DFT results

LiPtF5 (C2/c) was studied in r²SCAN shifted to the HSE06 gap, where its static index of refraction (electronic only) equals 1.68, its electronic contribution to the dielectric constant equals 2.81, its index of refraction at 589 nm equals 1.72, its double refraction at long wavelengths equals 0.116, its birefringence (λ = 589 nm) equals 0.176 and its photon energy hν at the 1 per micron onset of direct absorption equals 3.48 eV.
Na2HgPdF8 (P2/m) was studied in r²SCAN shifted to the HSE06 gap, where its static index of refraction (electronic only) equals 1.61, its electronic contribution to the dielectric constant equals 2.60, its index of refraction at 589 nm equals 1.64, its double refraction at long wavelengths equals 0.079, its birefringence (λ = 589 nm) equals 0.085 and its Abbe value equals 31.
BaGeSi3O9 (P-6c2) was studied in r²SCAN shifted to the HSE06 gap, where its static index of refraction (electronic only) equals 1.64, its electronic contribution to the dielectric constant equals 2.70, its index of refraction at 589 nm equals 1.66, its double refraction at long wavelengths equals 0.014, its birefringence (λ = 589 nm) equals 0.015 and its Abbe value equals 76.
Within r²SCAN+rVV10 shifted to the HSE06 gap, C12H18Cu4I4N4 (P-1) is found to have a static index of refraction (electronic only) of 1.95, an electronic contribution to the dielectric constant of 3.81, an index of refraction at 589 nm of 2.01, a double refraction at long wavelengths of 0.148, a birefringence (λ = 589 nm) of 0.161 and an Abbe value of 23.
Cs3NaTc2O8 (C2/m) was studied in r²SCAN shifted to the HSE06 gap, where its static index of refraction (electronic only) equals 1.85, its electronic contribution to the dielectric constant equals 3.44, its index of refraction at 589 nm equals 1.70, its double refraction at long wavelengths equals 0.042, its birefringence (λ = 589 nm) equals 0.433 and its photon energy hν at the 1 per micron onset of direct absorption equals 1.86 eV.
Rb4PrHo3Se8 (R-3m) was studied in r²SCAN+rVV10 shifted to the HSE06 gap, where its static index of refraction (electronic only) equals 2.27, its electronic contribution to the dielectric constant equals 5.17, its index of refraction at 589 nm equals 2.42, its double refraction at long wavelengths equals 0.112, its birefringence (λ = 589 nm) equals 0.158 and its photon energy hν at the 1 per micron onset of direct absorption equals 3.30 eV.
Within r²SCAN+rVV10 shifted to the HSE06 gap, FrBrCl2 (R-3m) is found to have a static index of refraction (electronic only) of 1.94, an electronic contribution to the dielectric constant of 3.78, an index of refraction at 589 nm of 2.02, a double refraction at long wavelengths of 0.765, a birefringence (λ = 589 nm) of 0.902 and a photon energy hν at the 1 per micron onset of direct absorption of 3.90 eV.
Ba2Pb (Pnma) was studied in r²SCAN shifted to the HSE06 gap, where its static index of refraction (electronic only) equals 4.17, its electronic contribution to the dielectric constant equals 17.4, its index of refraction at 589 nm equals 3.00, its double refraction at long wavelengths equals 0.096, its birefringence (λ = 589 nm) equals 0.277 and its photon energy hν at the 1 per micron onset of direct absorption equals 0.41 eV.